Calculated properties

Formula	System	Functional	Remark	IP (average of both sides) [eV]	Electron affinity E_vac − E_C (avg. of both sides) [eV]	Theoretical VBM–CBM gap (counting any surface states) [eV]
nonpolar o-phase (Pbcn) HfO2 (111) film with 5 layers of metal ions and vacuum on both sides	indexed with a = 4.9 Å, b = 5.7 Å, c = 5.2 Å, coverage of 1 HF per 48 Å² on each surface	one-shot HSE06 on r²SCAN+rVV10 orbitals and geometries	not checked against measurements; sensitive to the arrangement of H; the k-mesh can miss a band edge	8.39	2.13	6.25
isolated slab with 8 metal-atom layers built from bulk P21/c ZrO2 in the (-101) orientation	each surface carrying 1 added H2O per 35 Å²	one-shot HSE06 on r²SCAN+rVV10 orbitals and geometries	not checked against measurements; sensitive to the arrangement of H; the k-mesh can miss a band edge	7.74	2.27	5.46